First-principles data

harmonic transition-state theory on rev-vdW-DF2 run on cyclo[C(CH₂CH₃)CH₂CH₂CH₂CHCH]* → cyclo[C(CH₂CH₃)CH₂CH₂CHCHCH]* + H* on Mo(110) (remark: this method missed its lab check on barriers) finished: log10 of the forward rate coefficient in s⁻¹ at 200 °C = 12.0, log10 of the forward rate coefficient in s⁻¹ at 300 °C = 12.3, log10 of the forward rate coefficient in s⁻¹ at 400 °C = 12.5, base-10 logarithm of the per-site reverse rate constant in s⁻¹ at 300 °C and unit coverages = 5.3